First-principles data

- (001) BaCuN surface [C2/c]: r2SCAN meta-GGA work function 2.02 eV
- NaTlS3 [Cm]: r2SCAN+rVV10 density 4.27 g/cm³, energy above competing phases 52 meV/atom, cohesive energy 3.04 eV/atom
- Ti4H9 [I4/mmm]: r2SCAN meta-GGA shear modulus 26 GPa, Young's modulus 74 GPa
- (20-23) NiAs-type chromium(II) selenide surface: r2SCAN meta-GGA surface energy 0.55 J/m2
- NiO (nickel oxide) [Fm-3m]: spin-polarised G0W0 from HSE06 (with r2SCAN+U's spin-orbit coupling added) splitting of the conduction edge between the spins by G0W0 from HSE06 with spin-orbit coupling 0.00 eV, band gap by G0W0 from HSE06 with spin-orbit coupling 5.00 eV, margin from the conduction edge up to the lowest empty d level by G0W0 from HSE06 with spin-orbit coupling 0.54 eV
- (111) LiAg2F4 surface [Fddd]: r2SCAN meta-GGA work function 6.22 eV
- PdSeS [P212121]: an optimally tuned hybrid (PBE-based) tuned share of exact exchange at short range 17.7 %, spread of the Wannier function that it's tuned on 1.22 Å²
- β-calcium nitride: r2SCAN meta-GGA bulk modulus 77 GPa
- NiAs-type CuSn [P63/mmc]: r2SCAN meta-GGA bulk modulus 90 GPa
- ScB3O6 [C2]: r2SCAN meta-GGA formation energy -2.88 eV/atom
- ordered CuTe0.75S0.25 [Pmm2]: r2SCAN+rVV10 shear modulus 14 GPa, Young's modulus 37 GPa
- Cd2MnTe3 [I-4m2]: r2SCAN meta-GGA bulk modulus 40 GPa
- KBaI3 [R3c]: r2SCAN+rVV10 volume 50.8 Å³/atom
- LaHf3N4 [P63/mmc]: r2SCAN meta-GGA density 11.73 g/cm³, energy above competing phases 43 meV/atom, cohesive energy 7.09 eV/atom, states at Fermi level 0.30 per eV per atom
- Ti3Zn [Pm-3m]: the RPA on formation and cohesion (on r2SCAN's orbitals) (remark: from hcp Ti) formation energy by the RPA -0.05 eV per atom
- Al2GeTe [I-42d]: AFQMC on cohesion (with the RPA's size correction) cohesive energy by AFQMC 3.677 eV per atom, share of the cohesive energy that comes from correlation 41 %